Simulation summary

- PtCrO4 in Cmmm, #65: r2SCAN+U magnetic moment 0.33 μB per atom
- Ba4BiAsO in I4mm, #107: the RPA on the volume (on r2SCAN's orbitals) volume by the RPA 35.01 Å³ per atom